Simulation summary

compound	system	method	remark	result
α-cristobalite SiO2(101) with a single-silanol density of 4.9 nm⁻²	reaction La-O-H* + Sn(NMe2)4 → La-O-Sn(NMe2)3* + HNMe2 (next cycle's ligand exchange; following O-H* + LaCp3 → O-La(C5H5)2* + CpH and then O-La(C5H5)2* + H2O → O-La(C5H5)(OH)* + CpH and then O-La(C5H5)(OH)* + H2O → O-La(OH)2* + CpH; the grafted La is bonded to two O and two OH of the surface), 1.63 nm² cell	r2SCAN+rVV10	the reference surface relaxed to a lower form; the starting fragment isn't quite the equation's	ZPE correction to the activation energy relative to the adsorbed state -0.08 eV; zero-point vibrational energy (ZPVE) correction to the transition state energy with respect to the isolated reactants -0.08 eV; change in zero-point energy upon adsorption, before any reaction 0.00 eV; ZPE correction to the reaction energy from separated reactants to separated products -0.03 eV
Ge(100)-(2×1) with H-Ge-Ge-H surface dimers	reaction Ge-H* + Si2Cl6 → Ge-Si(SiCl3)Cl2* + HCl (ligand exchange on a hydrogen-ended surface; SiCl3 = trichlorosilyl), 1.28 nm² cell	r2SCAN+rVV10	-	ZPE correction to the activation barrier, relative to the adsorbed state -0.08 eV; difference in zero-point energy between the transition state and the separated reactants -0.06 eV; ZPE(adsorbed state before reaction) − ZPE(separated reactants) 0.02 eV; ZPE correction to the reaction energy, separated reactants → separated products -0.03 eV